Computed values

r2SCAN+rVV10 run on CrPSe3S (C2/m, monoclinic), temperature: 300 K finished: frequency below which heat is carried (50%) = 37 cm-1, frequency below which heat is carried (90%) = 116 cm-1